Relaxed structures from a DFT study of Be on Al's site next to a vacancy of As in AlAs (F-43m)

They can include metastable forms, forms that only their symmetry keeps from distorting, and reference structures, such as a clean host or a free molecule. Many lattices were held, and may come from another functional. Learned potentials proposed many of the starting structures, and made any amorphous part.

A supercell with the defect (31 Al, 31 As and 1 Be atoms), relaxed in r2SCAN:
63
Lattice="0 0 11.3573 0 11.3574 0 -11.3574 0 0" pbc="T T T"
Al -2.841 2.841 0
Al -8.459 2.869 0.005
Al -11.341 5.674 0.005
Al -2.869 8.46 0.005
Al -5.674 11.34 0.005
Al -11.351 11.352 0.004
Be -5.345 5.346 0.334
As -9.916 1.435 1.4
As -4.255 1.406 1.424
As -7.011 4.309 1.37
As -1.406 4.255 1.424
As -4.308 7.011 1.371
As -9.866 7.097 1.358
As -7.097 9.866 1.357
As -1.434 9.916 1.399
Al -11.339 2.839 2.841
Al -5.68 2.84 2.839
Al -8.46 5.673 2.81
Al -2.84 5.68 2.839
Al -11.337 8.512 2.802
Al -5.673 8.46 2.81
Al -8.512 11.337 2.802
Al -2.837 11.34 2.84
As -9.916 4.279 4.245
As -9.949 9.949 4.233
As -4.278 9.917 4.244
As -7.101 1.416 4.263
As -1.427 1.427 4.251
As -4.255 4.255 4.272
As -7.095 7.096 4.273
As -1.416 7.101 4.262
Al -0.01 0.01 5.668
Al -2.838 2.838 5.696
Al -8.512 2.877 5.699
Al -11.351 5.675 5.686
Al -5.674 5.673 5.696
Al -8.533 8.533 5.656
Al -2.877 8.513 5.698
Al -5.674 11.351 5.686
As -9.949 1.445 7.087
As -4.278 1.435 7.12
As -1.435 4.278 7.12
As -9.938 7.128 7.098
As -7.128 9.938 7.098
As -1.445 9.949 7.087
As -7.097 4.321 7.17
As -4.321 7.097 7.169
Al -8.533 0.023 8.503
Al -11.338 2.877 8.524
Al -0.023 8.533 8.503
Al -2.876 11.338 8.524
Al -5.673 2.869 8.577
Al -2.869 5.673 8.576
Al -8.445 5.872 8.592
Al -5.871 8.444 8.591
As -7.095 1.406 9.94
As -1.418 1.418 9.936
As -9.866 4.321 9.939
As -1.405 7.096 9.94
As -9.939 9.939 9.908
As -4.321 9.866 9.939
As -4.309 4.309 10.026
Al -8.445 8.444 11.164

A supercell with the defect (31 Al, 31 As and 1 Be atoms), relaxed in HSE06:
63
Lattice="0 0 11.3573 0 11.3574 0 -11.3574 0 0" pbc="T T T"
Al -2.84 2.84 0
Al -8.458 2.87 0.005
Al -11.34 5.673 0.005
Al -2.87 8.459 0.005
Al -5.673 11.34 0.005
Al -11.351 11.352 0.005
Be -5.344 5.344 0.335
As -9.915 1.436 1.4
As -4.254 1.405 1.424
As -7.007 4.309 1.37
As -1.406 4.255 1.424
As -4.309 7.007 1.37
As -9.862 7.097 1.354
As -7.098 9.862 1.353
As -1.434 9.916 1.399
Al -11.338 2.838 2.841
Al -5.679 2.839 2.84
Al -8.458 5.673 2.809
Al -2.839 5.68 2.84
Al -11.335 8.511 2.8
Al -5.673 8.458 2.808
Al -8.51 11.336 2.8
Al -2.837 11.339 2.841
As -9.915 4.28 4.244
As -9.949 9.949 4.232
As -4.279 9.915 4.243
As -7.102 1.416 4.263
As -1.426 1.427 4.251
As -4.254 4.254 4.273
As -7.095 7.096 4.273
As -1.416 7.102 4.262
Al -0.009 0.01 5.669
Al -2.837 2.837 5.697
Al -8.511 2.879 5.701
Al -11.351 5.674 5.685
Al -5.673 5.674 5.696
Al -8.534 8.534 5.655
Al -2.879 8.511 5.7
Al -5.673 11.351 5.685
As -9.949 1.447 7.087
As -4.279 1.436 7.121
As -1.436 4.279 7.121
As -9.939 7.129 7.097
As -7.129 9.939 7.097
As -1.447 9.95 7.087
As -7.098 4.326 7.174
As -4.325 7.098 7.174
Al -8.534 0.024 8.502
Al -11.336 2.879 8.526
Al -0.024 8.534 8.502
Al -2.879 11.336 8.526
Al -5.673 2.871 8.578
Al -2.87 5.673 8.578
Al -8.442 5.881 8.594
Al -5.88 8.443 8.594
As -7.095 1.406 9.94
As -1.417 1.418 9.935
As -9.862 4.325 9.938
As -1.405 7.096 9.94
As -9.939 9.939 9.907
As -4.325 9.862 9.938
As -4.309 4.31 10.03
Al -8.443 8.442 11.156

A supercell with the defect (31 Al, 31 As and 1 Be atoms), relaxed in PBEsol:
63
Lattice="0 0 11.3573 0 11.3574 0 -11.3574 0 0" pbc="T T T"
Al -8.458 2.871 0.003
Al -11.337 5.673 0.006
Al -2.871 8.458 0.003
Al -11.349 11.349 0.007
Al -5.673 11.337 0.006
Be -5.341 5.341 0.338
As -9.854 7.102 1.346
As -7.101 9.853 1.346
As -9.914 1.437 1.399
As -4.256 1.408 1.424
As -7.007 4.316 1.362
As -1.407 4.256 1.424
As -4.315 7.007 1.363
As -1.437 9.915 1.399
Al -11.338 2.839 2.84
Al -5.684 2.842 2.837
Al -8.457 5.676 2.807
Al -2.841 5.684 2.838
Al -11.333 8.511 2.796
Al -5.675 8.457 2.808
Al -8.509 11.333 2.796
Al -2.839 11.34 2.84
As -1.429 1.429 4.249
As -9.914 4.28 4.241
As -4.28 9.914 4.242
As -9.95 9.951 4.231
As -7.101 1.414 4.265
As -4.256 4.256 4.271
As -7.096 7.096 4.277
As -1.413 7.102 4.264
Al -0.012 0.012 5.666
Al -2.839 2.838 5.696
Al -8.51 2.883 5.703
Al -11.347 5.672 5.689
Al -5.672 5.673 5.699
Al -8.536 8.535 5.657
Al -2.881 8.511 5.703
Al -5.672 11.347 5.689
As -9.951 1.448 7.085
As -4.28 1.437 7.122
As -1.437 4.28 7.121
As -9.932 7.125 7.104
As -7.125 9.932 7.104
As -1.447 9.952 7.086
As -7.101 4.333 7.182
As -4.332 7.102 7.181
Al -8.536 0.021 8.5
Al -11.334 2.882 8.526
Al -0.021 8.536 8.5
Al -2.882 11.334 8.527
Al -5.676 2.871 8.578
Al -2.871 5.675 8.578
Al -8.418 5.908 8.619
Al -5.907 8.419 8.617
As -7.096 1.401 9.94
As -1.417 1.418 9.937
As -9.854 4.332 9.934
As -1.402 7.096 9.94
As -9.934 9.934 9.911
As -4.332 9.854 9.934
As -4.317 4.317 10.028
Al -8.42 8.419 11.128
Al -2.844 2.844 11.354

A supercell with the defect (31 Al, 31 As and 1 Be atoms), relaxed in RPBE:
63
Lattice="0 0 11.3573 0 11.3574 0 -11.3574 0 0" pbc="T T T"
Al -8.459 2.874 0
Al -11.336 5.674 0.005
Al -2.874 8.459 0
Al -11.342 11.342 0.007
Al -5.674 11.336 0.005
Be -5.344 5.345 0.334
As -9.846 7.105 1.335
As -7.105 9.845 1.335
As -9.912 1.438 1.398
As -4.256 1.407 1.422
As -7.009 4.32 1.359
As -1.407 4.257 1.423
As -4.319 7.008 1.36
As -1.438 9.913 1.398
Al -11.34 2.839 2.84
Al -5.686 2.843 2.836
Al -8.459 5.679 2.805
Al -2.842 5.688 2.837
Al -11.329 8.509 2.791
Al -5.679 8.459 2.805
Al -8.508 11.33 2.791
Al -2.839 11.34 2.839
As -1.43 1.429 4.249
As -9.913 4.281 4.24
As -4.281 9.913 4.241
As -9.95 9.951 4.229
As -7.101 1.411 4.268
As -4.256 4.257 4.272
As -7.097 7.097 4.276
As -1.41 7.102 4.268
Al -0.013 0.012 5.667
Al -2.839 2.839 5.697
Al -8.509 2.888 5.706
Al -11.342 5.671 5.694
Al -5.674 5.674 5.7
Al -8.537 8.537 5.658
Al -2.887 8.509 5.706
Al -5.671 11.342 5.694
As -4.281 1.438 7.124
As -9.951 1.45 7.085
As -1.438 4.281 7.123
As -9.923 7.123 7.113
As -7.124 9.924 7.112
As -1.45 9.951 7.086
As -7.105 4.344 7.191
As -4.344 7.105 7.19
Al -8.537 0.021 8.5
Al -11.33 2.888 8.527
Al -0.02 8.537 8.5
Al -2.887 11.33 8.528
Al -5.679 2.874 8.577
Al -2.874 5.679 8.577
Al -8.391 5.943 8.645
Al -5.943 8.393 8.644
As -7.097 1.403 9.939
As -1.41 1.411 9.935
As -9.846 4.344 9.932
As -1.403 7.097 9.939
As -4.344 9.846 9.931
As -9.924 9.924 9.913
As -4.319 4.319 10.027
Al -8.391 8.391 11.093
Al -2.842 2.843 11.35
